Computed values

Calculations on an O atom (bonded to 2 In and 1 Ga; 3.50 Å from the defect) at interstitial H (charge +1; as a hydroxyl; nearest metals Ga at 2.4 Å, Ga at 2.6 Å, Zn at 2.6 Å, Zn at 2.9 Å and Ga at 3.0 Å) in low-density a-InGaZnO4 model with ρ = 5.53 g·cm⁻³ with LAK on r2SCAN geometries (remark: such values missed their lab check; a learned potential made the glass) yield a NQCC C_Q for ¹⁷O of 5.09 MHz.